DFT-LDA gives the (110) surface of anatase TiO2 (I41/amd) (5.3 Å film) an electron affinity of 4.67 eV. Experiment gives TiO2 (anatase, I41/amd) an electron affinity of 4.1 eV (conduction band minimum relative to vacuum). PBE+D3(BJ) predicts that a two-dimensional structure of PtSnS₂Se₂ (Pm) (1 monolayer) has a cleavage energy of 0.47 J/m².